Compound	Symmetry	Functional	Sizes of the largest moments within atomic spheres (Ni) [μB]
PbNiF6	R-3	HSE06	1.76